Simulation summary

Mn at the Σ13 (431)[-111] symmetric tilt grain boundary in fcc Cu, 0.98 nm² per solute atom by RPBE (remark: the same calculation in r2SCAN missed its lab check) -> segregation energy at the most stable site, relative to a substitutional site in bulk Cu (negative = favorable segregation) -0.27 eV